When W3O8 (phase not stated) is measured, the formation enthalpy is -2270 kJ/mol. With r2SCAN+U+rVV10, we obtain for W3O8 [Cmmm] a heat of formation of -2.1 eV/atom.

Calculations on TmPtScO5 [Cm] with r2SCAN yield a heat of formation of -2.7 eV/atom.

Calculations on Cu6B12O25 [P1] with r2SCAN+U yield a heat of formation of -2.1 eV/atom.

With r2SCAN+U+rVV10, we obtain for CuZn9O10 [Cm] a heat of formation of -1.6 eV/atom.

With r2SCAN+rVV10, we obtain for Cr2Te2S [Pbcn] a heat of formation of -0.6 eV/atom.

With r2SCAN+U, we obtain for CuCo2O3 [R3m] a heat of formation of -1.0 eV/atom.

Calculations on ZrVSbO7 [P21/c] with r2SCAN+rVV10 yield a heat of formation of -2.5 eV/atom.

With r2SCAN, we obtain for PtGaSi2 [Cmce] a heat of formation of -0.2 eV/atom.

With r2SCAN, we obtain for Co3Ni3Cu [R-3m] a heat of formation of 0.1 eV/atom.

Calculations on In3SbS4 [I-42d] with r2SCAN+rVV10 yield a heat of formation of -0.6 eV/atom.

With r2SCAN, we obtain for MgB4ON4 [P3m1] a heat of formation of -1.4 eV/atom.

Calculations on Zr2TiGe3N8 [P21/m] with r2SCAN yield a heat of formation of -0.9 eV/atom.